Computed values

Al3PAs2 in Cmc21, (100) surface, 11.9 Å film; DFT (PBEsol); surface energy per unit area: 0.8 J m-2